Calculated properties

| crystal | symmetry | theory | remark | result |
|---|---|---|---|---|
| Cr2Ir3Zn | P4/mmm | r2SCAN | - | volume per atom 13.6 Å^3/atom |
| Y5Hf | Cmmm, orthorhombic | r2SCAN | - | density of states at the Fermi level with spin-orbit coupling 1.20 per eV per atom; E_coh with spin-orbit coupling 4.24 eV atom⁻¹ |
| Hf2FeCo2IrAl2 | P-4m2, tetragonal | r2SCAN | - | density of states at the Fermi level with spin-orbit coupling 0.26 per eV per atom; E_coh with spin-orbit coupling 5.55 eV atom⁻¹ |
| C5H6LiN3O3 | P21/c, monoclinic | r2SCAN+rVV10 | - | occupation n_1s per H atom 0.5; centre of gravity of the occupied H 1s states with respect to the top of the valence band -6.82 eV |
| LiFe2P3O10 | P21/m, monoclinic | r2SCAN+U | - | me* (17° from c*) 15 mₑ |
| PdAgZn2 | P2/m, monoclinic | r2SCAN | - | Pd 4d partial density of states at the Fermi level per eV per Pd atom 0.22; Ag 4d partial density of states at the Fermi level per eV per Ag atom 0.038; Zn 3d partial density of states at the Fermi level per eV per Zn atom 0.006 |
| Y2Si3 | Cmcm, orthorhombic | r2SCAN | - | shear modulus G 53.2 GPa; Young's modulus 134 GPa; Poisson's coefficient ν 0.26; ρ 4.35 g/cm³; bulk modulus 93.1 GPa; A^U 0.64 |
| La2Au3Sb | Fmmm | r2SCAN | - | nearest-neighbour Au–Au distance 2.74 Å; shortest Au–Sb distance 2.76 Å; shortest La–Au distance 3.27 Å |
| CsYGeBr6 | P312 | r2SCAN+rVV10 | - | Vzz(Ge) -0.45 ×10²¹ V/m²; ηQ(Ge) 0.00; Ge quadrupolar coupling constant CQ (absolute value) 2.12 MHz; highest NQR transition frequency for Ge 0.353 MHz; Vzz(Br) -12.3 ×10²¹ V/m²; ηQ(Br) 0.81 |
| Au2F5 | C2/c, monoclinic | r2SCAN | - | occupation n_5d per Au atom 8.9; centre of gravity of the occupied Au 5d states with respect to the top of the valence band -3.55 eV; occupation n_2p per F atom 5.5; centre of gravity of the occupied F 2p states with respect to the top of the valence band -4.51 eV |
| MnZrCl6 | R-3, rhombohedral | HSE06 | - | calculated VBM–CBM gap 3.99 eV |
| Sr2Rh5Cu5 | Pmmm, orthorhombic | r2SCAN | - | volume per atom 16.4 Å^3/atom |
| Ba3Ag3Ga8 | Immm, orthorhombic | r2SCAN | - | unscreened free-carrier plasma energy ħω_p 3.29 eV; smallest principal value of unscreened ħω_p 3.00 eV; position of the lowest plasmon resonance 11.11 eV; solar-weighted absorptance of an optically thick sample 41 %; VLT (10 nm film) 18 %; hyperbolic window width 0.00 eV |
| C26H22Br2N2O2 | P-1 | r2SCAN+rVV10 | - | Vzz(O) 15.1 ×10²¹ V/m²; ηQ(O) 0.50; O quadrupolar coupling constant CQ (absolute value) 9.35 MHz; highest NQR transition frequency for O 2.69 MHz; Vzz(N) -3.23 ×10²¹ V/m²; ηQ(N) 0.42 |
| PS2F | Pnna, orthorhombic | r2SCAN+rVV10 | - | mean Bader basin volume V_Bader of P 8.3 Å³; mean Bader basin volume V_Bader of S 28.5 Å³; mean Bader basin volume V_Bader of F 15.7 Å³ |
| Zr3MnGa3 | C2/m, monoclinic | r2SCAN | - | occupation n_4d per Zr atom 3.0; centre of gravity of the occupied Zr 4d states with respect to the Fermi energy -1.56 eV; occupation n_3d per Mn atom 5.5; centre of gravity of the occupied Mn 3d states with respect to the Fermi energy -2.87 eV; occupation n_4s per Ga atom 1.1; centre of gravity of the occupied Ga 4s states with respect to the Fermi energy -6.68 eV |
| Sr3Rh7Si2 | R-3m, rhombohedral | r2SCAN | - | stiffness coefficient c11 185 GPa; stiffness coefficient c12 71.6 GPa; stiffness coefficient c13 83.2 GPa; stiffness coefficient c33 214 GPa; stiffness coefficient c44 41.0 GPa; stiffness coefficient c14 9.9 GPa |
| AcBr2F | R3m, rhombohedral | r2SCAN+rVV10 | - | occupation n_6d per Ac atom 1.1; centre of gravity of the occupied Ac 6d states with respect to the top of the valence band -2.35 eV; occupation n_5f per Ac atom 0.4; centre of gravity of the occupied Ac 5f states with respect to the top of the valence band -2.03 eV; occupation n_4p per Br atom 5.3; centre of gravity of the occupied Br 4p states with respect to the top of the valence band -1.06 eV |
| C12H19BiN2O4S | Pc, monoclinic | r2SCAN+rVV10 | - | energy offset between the first and second valence bands 0.00 eV |
| TlCuPaTe4 | P21/m, monoclinic | r2SCAN+rVV10 | - | volume per atom 29.7 Å^3/atom |
| Rb4PaNp3O12 | C2/m | HSE06 | - | calculated VBM–CBM gap 3.05 eV |
| Er7FeI12 | R-3 | r2SCAN+rVV10 | - | shear modulus G 15.2 GPa; Young's modulus 37.5 GPa; Poisson's coefficient ν 0.23; ρ 6.47 g/cm³; bulk modulus 23.1 GPa; A^U 0.10 |
| Ca2Ag2Sn | C2/c, monoclinic | r2SCAN | - | ρλ figure of merit along the worst transport axis 58.4 ×10⁻¹⁶ Ω m² |
| LaRh2Si2N | I4/mmm, tetragonal | r2SCAN | - | shear modulus G 80.7 GPa; Young's modulus 210 GPa; Poisson's coefficient ν 0.30; ρ 7.24 g/cm³; bulk modulus 177 GPa; A^U 0.37 |
| RbLiNd2Mo4O16 | C2/c, monoclinic | r2SCAN | 4f levels left out | band gap pressure coefficient -36.7 meV/GPa; calculated slope of Eg versus the natural logarithm of volume 1.74 eV; calculated logarithmic volume derivative of the minimum direct bandgap 1.28 eV; bulk modulus 47.5 GPa |
| CdCo(AsO4)(OH) | Pnma | r2SCAN+U | - | E_form -1.44 eV atom⁻¹ |
| LiNpCl5 | C2/c, monoclinic | r2SCAN+rVV10 | - | electron DOS mass mde 9.2 mₑ; electron effective density of states (Nc) at 300 K 7e+20 cm⁻³; energy offset of the next same-spin conduction band 0.07 eV; exchange splitting between the conduction band minima of the two spin channels 0.70 eV; mh* 9.3 mₑ; hole density-of-states effective mass 4.2 mₑ |
| RaAg6Cl8 | R-3, rhombohedral | r2SCAN+rVV10 | - | formation energy relative to the convex hull 42 meV per atom; cohesive energy per atom 3.17 eV atom⁻¹; ρ 5.15 g/cm³; formation energy per atom including spin-orbit coupling -1.087 eV atom⁻¹ |
| CoIrPt14 | Amm2, orthorhombic | r2SCAN | - | volume magnetization μ0M 0.33 T; spin polarization at the Fermi level -8 % |
| Hf4CoRu3 | Pmmm, orthorhombic | r2SCAN | - | mean Bader basin volume V_Bader of Hf 13.2 Å³; mean Bader basin volume V_Bader of Co 17.0 Å³; mean Bader basin volume V_Bader of Ru 21.2 Å³ |
| Pd3AgAu4 | C2/m, monoclinic | r2SCAN | - | D(EF) 0.33 per eV per atom |
| Sr8Bi5I | I-4 | r2SCAN+rVV10 | - | band gap pressure coefficient 89.2 meV/GPa; calculated slope of Eg versus the natural logarithm of volume -2.75 eV; calculated logarithmic volume derivative of the minimum direct bandgap -2.75 eV; bulk modulus 30.9 GPa |